Computed values

ordered Ge0.1Si0.9 in No. 160 by GFN1-xTB (tight binding) => electron band mass 0.36 m0
Zr2AlKO6 in No. 123 by SCAN => electron band mass 0.38 m0
KSn4P3O12 in R3c by GGA-PBE (remark: doubtful: the result may have an error that comes from the set-up or the analysis) => electron band mass 3.11 m0
Sr3Ti2SnO9 in P4/mmm by GGA-PBE => electron band mass 0.61 m0
ordered Zr0.5Ti0.5O2 in No. 7, lattice parameters set to HfZrO4 values by PBEsol+U => electron band mass 1.42 m0
NbTaAl2S8 in No. 5, (001) plane strained biaxially by -1.5% by GGA-PBEsol => electron band mass 0.76 m0
rutile NiF2 in P42/mnm by mBJ => electron band mass 2.86 m0
VNbO5 in No. 31 by GGA-PBE (remark: doubtful) => electron band mass 1.89 m0
TiSi3C4 in No. 156 by RPBE+SOC => electron band mass 0.99 m0
CuAlCl4 in P2/m, +2.4% uniaxial strain along [100], other dimensions held by PBE+D3(BJ) => electron band mass 0.48 m0
HfZrPb2O6 in No. 107 by GGA-PBE => electron band mass 0.33 m0
ZnGeO2 in P4/nmm by DFT-LDA => electron band mass 0.50 m0
HfAl2BaO6 in No. 123 by DFT-LDA => electron band mass 0.54 m0
Zn2CdMg3O6 in No. 156 by GGA-PBE => electron band mass 0.29 m0
AlIn5P6 in No. 156 by PBE+D3(BJ) => electron band mass 0.07 m0
ordered Cd0.2Zn0.8S in No. 156, (0001) plane strained biaxially by -1% by GGA-PBE => electron band mass 0.21 m0